First-principles data

bixbyite In$_2$O$_3$, Fe$_\text{In}$, In site with S$_6$ symmetry, neutral charge state, 5 unpaired electrons by DFT (r2SCAN) → displacement of Fe from the lattice site 0.00 Å
dried amorphous SiO2, with strained, exposed Si and 1.4 free OH per nm², reaction GeCl4 → GeCl3* + Cl*, 1.45 nm² cell, gas at 10 Pa by transition-state theory on rev-vdW-DF2//r2SCAN+rVV10 (remark: this method missed its lab check on sticking probabilities; one patch of a glass that a learned potential made; the slab has a lower form; with estimated vibrations) → log10 of the rate constant of the reaction from the adsorbed state in s⁻¹ (250 °C) 7.0
gas-phase dissociative ionization e⁻ + BMe2(OAc) → BMe(OAc)⁺ + CH3 + 2 e⁻ by PBE0-D3(BJ)//ωB97X-D3(BJ) (remark: not checked against measurements) → thermochemical threshold energy at 0 K 9.92 eV
isolated slab with 5 metal-atom layers built from bulk Fm-3m ZrO$_2$ in the (100) orientation, clean slab with symmetry constraints by r2SCAN on r2SCAN+rVV10 geometries (remark: not checked against measurements; keeps its phase only while its symmetry is held) → surface energy (mean of both faces) 1.8 J/m2, energy relative to the bulk monoclinic (P21/c) phase 732.9 meV per cation, magnitude of the difference between its faces' vacuum levels 0.00 eV
amorphous phase of InGaZnO$_4$ (270 K/ps quench), O atom (bonded to 2 In and 1 Ga at 1.78 to 2.11 Å), quenched sample no. 7, free of defects by r2SCAN with semicore states (remark: such values missed their lab check; a learned potential made the glass) → quadrupole coupling C_Q of ¹⁷O 5.04 MHz
freestanding 1T-HfS$_2$ monolayer with one S adatom by rev-vdW-DF2 → most stable charge with Fermi level in mid gap 0.00 e
regular Hf-O bond near the interface of orthorhombic Hf0.5Zr0.5O2(100) on amorphous SiO2, 0.2 Å into the orthorhombic Hf0.5Zr0.5O2 from interface 1, total charge 0, reaction: Hf-O + H2 → Hf-H + H-O by r2SCAN + harmonic transition-state theory (remark: one path at one site in one model; only H's modes are counted; no tunnelling; not checked against measurements) → kinetic isotope effect on the forward rate, hydrogen over deuterium (at 125 °C) 0.9, kinetic isotope effect on the forward rate, hydrogen over deuterium (at 400 °C) 1.3, kinetic isotope effect on the reverse rate, hydrogen over deuterium (at 125 °C) 2.1, kinetic isotope effect on the reverse rate, hydrogen over deuterium (at 400 °C) 1.7
HfF4 adsorbed on W(110), with half a layer of O in threefold hollows (2×1), coverage 0.88 per nm², intact by r2SCAN+rVV10 → shortest bond from adsorbate Hf to surface O 2.26 Å, shortest bond from adsorbate F to surface W 2.17 Å, largest change in Hf-F bond length on adsorption 0.199 Å
beta-Si$_3$N$_4$, O$_\text{i}$, lowest formation energy configuration for each q by hybrid DFT (HSE06) (remark: the supercell may bias an open shell's anisotropy; not checked against measurements) → transition level above the valence band top at a hydrostatic volume change of +1.5% (+1/0) 0.235 eV, transition level above the valence band top at +2% biaxial strain in the (001) plane (+1/0) 0.738 eV, transition level above the valence band top at +1% strain under uniaxial stress along [100] in the most favourable orientation (+1/0) 0.135 eV
a-TiO$_2$ with an OH site density of 4.1 sites/nm², reaction C6H11* + H2 → C6H12 + H* at a full inhibitor layer of 3-hexyne (bound by hexyne + H* → C6H11*; 2.7 per nm²), 1.46 nm² supercell by r2SCAN+rVV10 (remark: this method missed its lab check on layers' densities and losses; one patch of a glass that a learned potential made) → activation barrier (from the adsorbed state) 3.04 eV, transition-state energy (relative to the separated reactants) 2.98 eV, reaction energy (from the separated reactants to the adsorbed products) -0.79 eV, reaction energy (from the separated reactants to the separated products) -0.21 eV, desorption energy of the gaseous product 0.58 eV
amorphous Ga-Zn oxide (Ga:Zn = 1:1), Ga atom (neighbours O at 1.85, 1.87, 1.96 and 2.24 Å; nearest metal Ga at 2.89 Å; 1.81 Å from the defect) with the most spin in its sphere at an O vacancy (charge +1; the missing O was bonded to 2 Ga and 1 Zn; nearest metals Ga at 1.8 Å, Ga at 1.9 Å, Zn at 2.6 Å, Ga at 3.5 Å and Ga at 3.8 Å) by HSE06 on r2SCAN geometries (remark: a learned potential made the glass; this form is never the stable one in HSE06) → net s spin on the atom (in its PAW sphere) 0.066 electrons, net p spin on the atom (in its PAW sphere) 0.084 electrons, net d spin on the atom (in its PAW sphere) 0.009 electrons
amorphous oxide with a metal composition of In:Ga:Zn = 2:1:1, In atom (neighbours O at 2.05, 2.12, 2.16, 2.19 and 2.23 Å; H at 2.02 Å; nearest metal Zn at 3.01 Å; 2.02 Å from the defect) at interstitial H (charge 0; as H on metal; nearest metals Zn at 1.8 Å, Zn at 1.9 Å, In at 2.0 Å, Zn at 2.4 Å and Ga at 3.2 Å) by DFT (r2SCAN) (remark: a learned potential made the glass; this form is never the stable one in HSE06) → net s spin on the atom (in its PAW sphere) -0.005 electrons, net p spin on the atom (in its PAW sphere) 0.002 electrons, net d spin on the atom (in its PAW sphere) 0.016 electrons